Computed values

orthorhombic SrBi2Ta2O9 (space group Cmc21, No. 36), Sn atom occupying a Ta lattice site by DFT-HSE06 (remark: this charge state isn't settled) => d_min(Sn–O), q = +1 2.01 angstrom, magnitude of the Sn displacement from its lattice site for defect charge +1 0.06 angstrom, d_min(Sn–O), q = -1 2.00 angstrom, magnitude of the Sn displacement from its lattice site for defect charge -1 0.03 angstrom
tetragonal PbTiO3 (space group P4mm, No. 99), Sn atom occupying a Ti lattice site by DFT-HSE06 (remark: this charge state isn't settled) => d_min(Sn–O), q = +2 1.99 angstrom, magnitude of the Sn displacement from its lattice site for defect charge +2 0.18 angstrom